Computed values

Task: estimate the PBEsol (partly with r2SCAN force constants) + T-matrix and Boltzmann transport result for V on Si's site in 4H-SiC [P63mc] (4H polytype, quasi-cubic (k) Si site, charge +1, no free-carrier scattering, 1e20 defects/cm³) (remark: the same calculation in r2SCAN missed its lab check on dopants that give free carriers; the defect's scattering is probably a little low; from a small supercell, whose images affect the defect strongly).
Answer: average phonon-defect scattering rate at 2 THz 0.24 ns⁻¹, average phonon-defect scattering rate at 3 THz 1.3 ns⁻¹, average phonon-defect scattering rate at 4 THz 5.0 ns⁻¹, average phonon-defect scattering rate at 6 THz 97 ns⁻¹, average phonon-defect scattering rate at 8 THz 110 ns⁻¹ and average phonon-defect scattering rate at 12 THz 64 ns⁻¹